| compound | symmetry | system | method | remark | result |
|---|---|---|---|---|---|
| ClHLu | - | carbon at the hydrogen position in a sheet, 1 in every 8 substituted | GGA-PBEsol | - | substitution energy 2.09 eV |
| FeNi2GeO6 | R3 | neutral Ge vacancy, 40-atom cell | r²SCAN | - | electronic density of states near the Fermi level (within about 0.4 eV) 0.186 states/eV per atom; spin polarization near EF 88.21 %; total magnetization of the cell 28 μ_B; largest local spin magnetic moment μ_spin 3.995 μ_B |
| TiMnO4 | Cccm | neutral Mn vacancy, 36-atom cell, from the pure elements | HSE | doubtful: it includes the strain energy of another functional's geometry | formation energy 10.87 eV |
| MoSeTe | Pnnm | - | PET-MAD-S 1.6+D3(BJ) (machine-learned potential) | - | GH 32.33 GPa; E_VRH 77.16 GPa; Poisson's ratio (Voigt–Reuss–Hill average) 0.193 |
| O6ScTaZr | P4_2nm, tetragonal | - | r2SCAN+D3(BJ) | - | E_form -3.56 eV per atom |
| C3Nb5Ti | R3, rhombohedral | neutral niobium vacancy (site 3 of 3), 36 atoms/cell | HSE | - | electronic density of states near the Fermi level (within about 0.4 eV) 0.453 states/eV per atom |
| F2TlV | R-3m, rhombohedral | (11-20) surface, d_slab = 8.2 Å | GGA-PBEsol | - | spin polarization near EF 69.64 %; largest local spin magnetic moment μ_spin 2.324 μ_B |
| AlCCrZr | P-6m2, hexagonal | (11-20) surface, d_slab = 7.7 Å | GGA-PBEsol | - | magnetic moment per atom 0.19 μB per atom |
| Cl2H8MnN4 | C2/m, monoclinic | neutral chlorine vacancy, 45 atoms/cell | GGA-PBEsol | - | total magnetization of the cell 14 μ_B; largest local spin magnetic moment μ_spin 4.300 μ_B |
| Ge3La2Pt | Pmm2, orthorhombic | strontium at the lanthanum position (next to 8 Ge and 4 Pt), 1 in every 8 substituted | HSE | - | substitution energy 0.92 eV |
| C2Cr3Mo2 | C2/m, monoclinic | - | WC | - | electronic density of states near the Fermi level (within about 0.4 eV) 0.711 states/eV per atom |
| Ti5Co6Ni | Immm | - | GGA-PBEsol | - | minimum optical phonon frequency ω_min at the Γ point (imaginary modes negative) 115.0 cm-1 |